| compound | case | method | remark | result |
|---|---|---|---|---|
| V_Ga near the interface of SiO2 on polar Al0.25Ga0.75N surfaces | 0.8 Å into the Al0.25Ga0.75N from interface 1, the metal face, (0001), of Al0.25Ga0.75N against SiO2, at a site bonded to 3 N + 1 O | HISS | one site in one model; includes a wider rearrangement of the stack; the same calculation in HSE06 missed its lab check | effective correlation energy U (charge +1) 0.53 eV |
| interstitial H atom close to the interface of amorphous HfO2 with single-layer WSe2 | amorphous HfO2 layer, 5.3 Å away from interface 1, bonded to 1 oxygen when the charge is +1 and to 3 hafnium when it is -1 | r²SCAN+rVV10 | one site in one model; its depth differs with its charge; the same calculation in HSE06 missed its lab check | effective correlation energy U (charge 0) -3.06 eV |
| O interstitial near the Al2O3/GaN(0001) interface | 3.8 Å into a-Al2O3 from interface 1, Ga-face GaN(0001)/a-Al2O3, bonded to 2 Al + 1 O for q = 0, to 3 Al for q = -2 | TASK | one site in one model; the same calculation in HSE06 missed its lab check | effective correlation energy U (charge -1) -0.29 eV |
| Hf on Si's site near the interface of monoclinic HfO2(001) on amorphous SiO2 | at a depth of 1.6 Å in amorphous SiO2 from interface 2, 4-fold coordinated by O | r2SCAN | one site in one model; includes a wider rearrangement of the stack; its depth differs with its charge; the same calculation in HSE06 missed its lab check | effective correlation energy U (charge 0) 5.81 eV |
| N on O's site near the interface of amorphous HfO2 on amorphous InGa3Zn2O8 | 1.5 Å into the amorphous InGa3Zn2O8 from interface 1, at a site bonded to 2 Ga + 1 Hf | HISS | one site in one model; a nearby site is lower; a lower state of another sort isn't counted; includes a wider rearrangement of the stack; not converged with the cell's size; an unsure charge correction; the same calculation in HSE06 missed its lab check | effective correlation energy U (charge +2) 0.47 eV |
| O interstitial in amorphous InGaZnO4 | at a site where it rests at charge 0 as a peroxide ion, with O bonded to Ga at 2.04 Å, Zn at 2.16 Å, In at 2.27 Å, and O bonded to Ga at 2.06 Å, Ga at 2.15 Å, In at 2.42 Å | r2SCAN | a learned potential made the glass; not checked against measurements, and a related check on crystals missed; a single hole may be bound too weakly; one site in one model; includes a lasting rearrangement of the glass; a lower form of another sort isn't counted | effective correlation energy U -0.57 eV |
| gallium vacancy in the vicinity of the interface between a pseudomorphic Al0.5Ga0.5N layer and GaN(0001) | depth 4.2 Å in GaN, interface 2 = N-polar (000-1) GaN meeting Al0.5Ga0.5N, 4 N nearest neighbours | HSE06 | one site in one model; the defect moves or rebonds away from this site; this method missed its lab check | effective correlation energy U (charge +3) 0.77 eV |
| C on Si's site near the interface of nitrided SiO2 on the polar faces of 4H-SiC | 0.9 Å into the amorphous SiO2 from interface 2, the C face, (000-1), of 4H-SiC against nitrided SiO2, at a site bonded to 1 C + 3 O | HSE06 | one site in one model; includes a wider rearrangement of the stack; not converged with the cell's size; its depth differs with its charge; this method missed its lab check | effective correlation energy U (charge +1) -0.67 eV |
| interstitial O atom close to the interface of amorphous HfO2 with single-layer WS2 | 0.1 Å into the monolayer WS2 from interface 1, bonded to 1 S at charge 0, bonded to 1 H + 1 Hf at charge -2 | TASK | one site in one model; the defect moves or rebonds away from this site; the same calculation in HSE06 missed its lab check | effective correlation energy U (charge -1) -1.80 eV |
| an O vacancy near the interface of Al2O3 on As-terminated In0.5Ga0.5As(001) | 1.3 Å into the amorphous Al2O3 from interface 2, the lower As-terminated (001) face of In0.5Ga0.5As against Al2O3, at a site bonded to 3 Al | HSE06 | one site in one model; includes a wider rearrangement of the stack; not converged with the cell's size; a lower structure may be missing; this method missed its lab check | effective correlation energy U (charge +1) -1.60 eV |
| interstitial H near the interface of SiO2 on relaxed Si0.25Ge0.75(001) | 5.7 Å into the amorphous SiO2 from interface 2, bonded to 1 O at charge +1, bonded to 1 Si at charge -1 | TASK | one site in one model; its depth differs with its charge; the same calculation in HSE06 missed its lab check | effective correlation energy U (charge 0) -1.23 eV |
| In_Hf defect near the interface between amorphous HfO2 and the amorphous In3GaZn2O8 beneath it | at a depth of 2.1 Å in amorphous HfO2 from interface 1, 8-fold coordinated by O | r2SCAN | one site in one model; involves a charge at which the stack's own anions bond to each other; the same calculation in HSE06 missed its lab check | effective correlation energy U (charge 0) -0.23 eV |
| interstitial In near the amorphous-SiO2-on-amorphous-InGaZnO4 interface (model 2) | host a-SiO2, depth from interface 1: 0.6 Å, bonded neighbors: 6 O at q = +3, 6 O at q = +1 | HISS | one site in one model; includes a wider rearrangement of the stack; not converged with the cell's size; the same calculation in HSE06 missed its lab check | effective correlation energy U (charge +2) -1.33 eV |
| Ga vacancy near the interface between Al2SiO5 and GaN(0001) | 0.8 Å into GaN from interface 1, Ga-face GaN (0001) / Al2SiO5, mixed 3 N, 1 O coordination | TASK | one site in one model; the defect moves or rebonds away from this site; includes a wider rearrangement of the stack; not converged with the cell's size; the same calculation in HSE06 missed its lab check | effective correlation energy U (charge +3) 1.49 eV; effective correlation energy U (charge +2) 0.17 eV |
| V_Ga close to the interface of Al2O3 on the Ga-terminated (001) face of GaAs | depth 0.1 Å into GaAs from interface 1 (top cation-terminated GaAs(001)/Al2O3 interface), bonded to 2 As and 3 O | HISS | one site in one model; includes a wider rearrangement of the stack; not converged with the cell's size; the same calculation in HSE06 missed its lab check | effective correlation energy U (charge -1) 0.63 eV; effective correlation energy U (charge -2) -0.21 eV |
| a Ge vacancy near the interface of SiO2 on Ge(001) | 0.8 Å into the Ge from interface 1, at a site bonded to 2 Ge + 2 O | r2SCAN | one site in one model; a nearby site is lower; a lower state of another sort isn't counted; includes a wider rearrangement of the stack; the carrier is trapped on other atoms nearby; not converged with the cell's size; the same calculation in HSE06 missed its lab check | effective correlation energy U (charge -1) 0.30 eV |